optB88-vdW on rev-vdW-DF2 geometries predicts that an ordered monolayer of the amine C8H19N (R-NH2 → RNH2*, R = octyl) on pristine GaN(10-10) (molecules packed at 4.06 per nm², 2 to a cell) (remark: this kind of calculation missed its lab check; such changes were mostly too negative; protons moved, so the layer isn't quite the equation's product) has a change in work function on coating (the step in the vacuum level, with no band bending) of -1.57 eV.